Simulation summary

Q: What does vdW-DF2 give for a (110)-oriented Zr$_{5}$MoRh$_{4}$ surface in P4/mmm, tetragonal (4.7-Å-thick slab) (remark: doubtful)?
A: The DOS near E$_{F}$ (about ±0.2 eV) is 0.934 states/eV per atom.

Q: What does PBEsol give for Mg substituting for Al (site 6 of 6) in Ga2Al6N7P in P3m1 (1 in 18)?
A: The ΔE$_{sub}$ is 0.14 eV.

Task: estimate the LAK result for Ca$_{Pb}$[0] in CaPb$_{3}$ in Pm$\bar{3}$m, cubic (32-atom host supercell, Ca-rich regime).
Answer: energy of formation -0.86 eV

Task: estimate the PBEsol result for Nb$_{2}$Pt$_{2}$Ag$_{5}$Pd$_{3}$ in Cm, monoclinic.
Answer: volume 15.8 Å^3/atom

Task: estimate the HSE06 result for a thin film exposing the (100) face of NbPt$_{3}$ (roughly 9 angstroms thick).
Answer: DOS near E$_{F}$ (about ±0.2 eV) 0.454 states/eV per atom

Task: estimate the PBEsol result for a (11$\bar{2}$0)-oriented BeZn$_{4}$S$_{5}$ surface in R3m, rhombohedral (5.6-Å-thick slab).
Answer: calculated E$_{gap}$ 2.28 eV

Task: estimate the r2SCAN result for V$_{Cu}$[0] (site 2 of 2) in WPd$_{5}$Cu$_{4}$ in P4/mmm, tetragonal (simulation box of 40 atoms).
Answer: DOS near E$_{F}$ (about ±0.4 eV) 0.725 states/eV per atom

Task: estimate the HSE06 result for ScMoB$_{2}$ in Amm2, orthorhombic.
Answer: DOS near E$_{F}$ (about ±0.2 eV) 0.292 states/eV per atom and mean Fermi velocity ⟨v$_{F}$⟩ 5.559 10⁵ m/s

Q: What does HSEsol give for a thin film exposing the (010) face of GaAlN$_{2}$ (roughly 8 angstroms thick)?
A: The IP is 5.37 eV.

Q: What does MACE-MPA-0 (machine-learned potential) give for the (010) surface of Pd13Ni2 in P-1 (12.6 Å film)?
A: The surface formation energy is 1.60 J m⁻².

Q: What does MACE-MPA-0+D3(BJ) (machine-learned potential) give for Be2Ge2PSbAs2 in C2?
A: The K$_{0}$ is 79 GPa.

Q: What does PBEsol give for V$_{Pt}$[0] (site 3 of 3) in Pt$_{5}$In in C2/m, monoclinic (36-atom host supercell, In-rich regime)?
A: The energy of formation is 0.26 eV.

Q: What does PBEsol give for Nb$_{Ti}$ (13-fold site) in Ti$_{4}$In$_{2}$C in I4$_{1}$/amd, tetragonal (1 in every 16 substituted)?
A: The ΔE$_{sub}$ is 0.38 eV.

Q: What does MS-B86bl give for Ge$_{C}$ in Hf$_{4}$SiC$_{2}$ in P2$_{1}$/m, monoclinic (1 in every 8 substituted)?
A: The DOS near E$_{F}$ (about ±0.4 eV) is 0.407 states/eV per atom.

Q: What does mBEEF give for As$_{Si}$[0] (site 2 of 3) in a sheet of SiAs (36-atom host supercell, As-rich regime) (remark: doubtful: it includes the strain energy of another functional's geometry)?
A: The energy of formation is 1.00 eV.

Q: What does r2SCAN give for Ga$_{3}$AlP$_{3}$Sb in Pmm2, orthorhombic?
A: The a is 3.980 Å, the b-axis lattice constant is 3.983 Å and the c-axis lattice parameter is 11.24 Å.

Q: What does r2SCAN give for Pt$_{3}$Te$_{2}$ in R32, rhombohedral?
A: The DOS near E$_{F}$ (about ±0.2 eV) is 0.296 states/eV per atom.

Task: estimate the PET-OMat-S (machine-learned potential) result for V$_{S}$[0] (site 1 of 7) in TaMo$_{3}$S$_{7}$Te in P3m1, trigonal (36-atom cell, μ$_{i}$ = μ$_{i}$(pure element)) (remark: doubtful: it includes the strain energy of another functional's geometry).
Answer: energy of formation 3.13 eV

Task: estimate the r2SCAN result for a (100)-oriented W$_{3}$MoC$_{4}$ surface in Imm2, orthorhombic (7.2-Å-thick slab).
Answer: work function 4.59 eV

Q: What does MACE-MPA-0 (machine-learned potential) give for Ta$_{2}$WSn in Ama2, orthorhombic?
A: The polycrystalline shear wave velocity is 2.228 km s⁻¹ and the Debye characteristic temperature from elastic data is 285.3 K.

Task: estimate the r2SCAN+rVV10 result for vanadium incorporated on the Si sublattice in zincblende SiGe (1 in every 27 substituted) (remark: doubtful: the moment doesn't fit the electron count, so bands are partly filled on this k-mesh).
Answer: total spin moment m$_{s}$ of the cell 1.75 Bohr magnetons and largest on-site spin moment 1.792 Bohr magnetons

Q: What does r2SCAN+SOC give for SrY$_{2}$F$_{8}$ in C2, monoclinic?
A: The electron band mass is 1.01 mₑ.

Task: estimate the PBEsol result for V$_{Co}$[0] (next to 6 Ag and 6 Co) in Co$_{2}$Ag$_{2}$Cu in R3m, rhombohedral (35-atom cell, μ$_{i}$ = μ$_{i}$(pure element)).
Answer: energy of formation 0.60 eV

Task: estimate the MVS result for the (101) surface of VNi in P4/nmm (10.3 Å film).
Answer: DOS near E$_{F}$ (about ±0.2 eV) 1.020 states/eV per atom

Q: What does r2SCAN give for Rh$_{2}$Co$_{4}$Pt in R3m, rhombohedral?
A: The enthalpy of formation is 0.02 eV atom⁻¹.

Task: estimate the LDA result for C$_{i}$[0] in Ni$_{6}$In$_{2}$C in Fm$\bar{3}$m, cubic (36-atom cell, μ$_{i}$ = μ$_{i}$(pure element)) (remark: doubtful: it includes the strain energy of another functional's geometry).
Answer: energy of formation 0.66 eV

Task: estimate the HSE06 result for V$_{As}$[0] in La$_{8}$PtAs$_{3}$Te$_{4}$ in R$\bar{3}$m, rhombohedral (simulation box of 32 atoms).
Answer: DOS near E$_{F}$ (about ±0.4 eV) 0.519 states/eV per atom

Task: estimate the HSE06 result for a (110)-oriented HfTaW$_{2}$Si$_{2}$ surface in Fmm2, orthorhombic (6.5-Å-thick slab).
Answer: DOS near E$_{F}$ (about ±0.2 eV) 0.421 states/eV per atom

Q: What does PBEsol give for Sr$_{2}$GaNbO$_{6}$ in I4/m, tetragonal?
A: The Voigt–Reuss–Hill shear modulus is 58.44 GPa, the VRH Young's modulus is 157.4 GPa, the elastic stiffness constant C$_{11}$ is 288.4 GPa, the elastic stiffness constant C$_{12}$ is 88.38 GPa and the elastic stiffness constant C$_{13}$ is 125.3 GPa.

Q: What does TM give for V$_{Cu}$[0] in HfCu$_{2}$Al in P6$_{3}$/mmc, hexagonal (32-atom cell, μ$_{i}$ = μ$_{i}$(pure element)) (remark: doubtful: it includes the strain energy of another functional's geometry)?
A: The energy of formation is 1.59 eV.

Q: What does r2SCAN give for a (101)-oriented Sr$_{3}$Ca$_{4}$ surface in I4/mmm, tetragonal (9.0-Å-thick slab)?
A: The work function is 2.71 eV.

Q: What does PBEsol give for a neutral Pd vacancy (14-fold site) in Pd3Au2In2 in R-3m (28-atom cell)?
A: The DOS near E$_{F}$ (about ±0.4 eV) is 0.350 states/eV per atom.